{"formula": "Ca2ScReO6", "sg": "Fm-3m", "xc": "GGA-PBEsol", "density [g/cm³]": 5.516, "mean distance to the nearest neighbour [Å]": 2.102, "lattice constant a [Å]": 7.886, "mean distance from Ca to its 12 nearest neighbours [Å]": 2.789}
{"formula": "TaNb3Bi2P2", "sg": "Pmm2", "xc": "rSCAN", "calculated band gap [eV]": 0.00}